Crystal & Symmetry & Case & Theory & Remark & Formation energy E$_{f}$ [eV] \\
\hline
Ga$_{4}$InP$_{2}$Sb$_{3}$ & R3m & neutral P$_{i}$ defect, 30-atom cell, from the pure elements & MS0 & doubtful: it includes the strain energy of another functional's geometry & 2.99 \\
InSbCl6 & P312 & neutral He interstitial, 24-atom cell, from the pure elements & r2SCAN+D3(BJ) & - & 0.22 \\
NaGeBiTe$_{3}$ & P3m1 & neutral Bi$_{i}$ defect, 24-atom cell, from the pure elements & SCAN+rVV10 & doubtful: it includes the strain energy of another functional's geometry & 2.58 \\
Mo$_{2}$YSi$_{2}$C & P4/mmm & neutral Y$_{i}$ defect, 48-atom cell, from the pure elements & r²SCAN & - & 4.68 \\
Ni$_{3}$Pt$_{3}$Fe$_{2}$ & Pmmm & neutral Ni$_{Fe}$ defect, 32-atom cell, from the pure elements & GGA-PBEsol & - & 0.31 \\
CdSb$_{2}$ & I4$_{1}$22 & neutral Cd$_{i}$ defect, 24-atom cell, Cd-rich & vdW-DF3-opt1 & doubtful: it includes the strain energy of another functional's geometry & 0.48 \\
Cr$_{3}$V$_{2}$ & I4/mmm & neutral vanadium on the Cr site (14-fold site), 25-atom cell, V-rich & HSE & doubtful: it includes the strain energy of another functional's geometry & -0.10 \\
HgCd$_{4}$S$_{2}$Se$_{3}$ & Cm & neutral Se$_{i}$ defect, 30-atom cell, from the pure elements & SCAN & doubtful: it includes the strain energy of another functional's geometry & 1.35 \\